DFT results

Within r2SCAN+D3(BJ), a neutral Te-on-Se antisite (site 7 of 7) in Ga7AlTeSe7 in P3m1 (48-atom cell, from the pure elements) is found to have a formation enthalpy of 0.61 eV.
A neutral H interstitial defect (H<sub>i</sub>) in KIBr<sub>6</sub> in P-1 (vs. pure elements, 24 atoms/cell) was studied in DFT (LDA) (remark: doubtful: it includes the strain energy of another functional's geometry), where its formation enthalpy equals 0.02 eV.
Within DFT (r2SCAN), a neutral vacant In site (Va<sub>In</sub>) (site 2 of 2) in ordered MgIn<sub>0.8</sub>Ga<sub>0.2</sub> in P4/mmm (vs. pure elements, 40 atoms/cell) (remark: doubtful) is found to have a formation enthalpy of 0.99 eV.
Within hybrid DFT (HSE06), a neutral Al-on-Zr antisite in Zr2Pd9Al in P4/mmm (24-atom cell, from the pure elements) (remark: doubtful: it includes the strain energy of another functional's geometry) is found to have a formation enthalpy of 1.17 eV.
Within r2SCAN+rVV10, a neutral H interstitial (H<sub>i</sub>) in LiF<sub>2</sub>H in P6<sub>3</sub>/mmc (vs. pure elements, 32 atoms/cell) (remark: doubtful: it includes the strain energy of another functional's geometry) is found to have a formation enthalpy of 3.02 eV.
Within TM, a neutral Co vacancy in Co3Si in Pm-3m (32-atom cell, Co-rich) (remark: doubtful: it includes the strain energy of another functional's geometry) is found to have a formation enthalpy of 1.74 eV.
Within DFT (r2SCAN), a neutral vacant Zn site (Va<sub>Zn</sub>) (site 2 of 5) in MgZn<sub>5</sub>S<sub>5</sub>Te in P3m1 (vs. pure elements, 48 atoms/cell) (remark: doubtful) is found to have a formation enthalpy of 3.14 eV.
A neutral Se antisite on the Pb site (Se<sub>Pb</sub>) in Li<sub>2</sub>PbGeSe<sub>4</sub> in I-42m (vs. pure elements, 32 atoms/cell) was studied in DFT-PBEsol, where its formation enthalpy equals 1.86 eV.
A neutral vacant Ba site (Va<sub>Ba</sub>) in BaRu<sub>2</sub>BP in I4mm (vs. pure elements, 25 atoms/cell) was studied in PET-OMAD-S (machine-learned potential), where its formation enthalpy equals 3.32 eV.
A neutral Al vacancy (next to 8 Al, 1 Mo and 3 Nb) in TaNbMoAl9 in Cm (36-atom cell, from the pure elements) was studied in r2SCAN+rVV10 (remark: doubtful: it includes the strain energy of another functional's geometry), where its formation enthalpy equals 2.07 eV.
A neutral vacant Sn site (Va<sub>Sn</sub>) in Mg<sub>3</sub>CdSn<sub>2</sub>O<sub>8</sub> in C2/m (vs. pure elements, 28 atoms/cell) was studied in MACE-MPA-0 (machine-learned potential), where its formation enthalpy equals 9.32 eV.
A neutral Ni antisite on the La site (Ni<sub>La</sub>) in LaZrNi<sub>2</sub>Ge<sub>2</sub> in P-3m1 (vs. pure elements, 24 atoms/cell) was studied in optPBE-vdW (remark: doubtful: it includes the strain energy of another functional's geometry), where its formation enthalpy equals 3.57 eV.
Within DFT (LDA), a neutral Sc interstitial (Sc<sub>i</sub>) in Sc<sub>4</sub>Sn<sub>3</sub> in I-43d (28-atom supercell, Sn-rich conditions) (remark: doubtful: it includes the strain energy of another functional's geometry) is found to have a formation enthalpy of 2.93 eV.
A neutral Bi antisite on the Sb site (Bi<sub>Sb</sub>) (site 1 of 5) in BiSb<sub>5</sub>Te<sub>9</sub> in P3m1 (vs. pure elements, 45 atoms/cell) was studied in PET-MAD-S 1.6+D3(BJ) (machine-learned potential), where its formation enthalpy equals -0.33 eV.
A neutral Zn interstitial (Zn<sub>i</sub>) in Sr<sub>4</sub>Zn<sub>3</sub>Ge in Pmm2 (vs. pure elements, 32 atoms/cell) was studied in DFT-PBEsol, where its formation enthalpy equals 0.59 eV.
Within DFT (r2SCAN), a neutral vacant N site (Va<sub>N</sub>) (site 2 of 2) in Hf<sub>8</sub>Ga<sub>2</sub>C<sub>3</sub>N<sub>3</sub> in P-3m1 (vs. pure elements, 48 atoms/cell) is found to have a formation enthalpy of 4.28 eV.